At the r2SCAN level, Nb4NiBi2 (I4/mcm) shows a K0 of 114 GPa.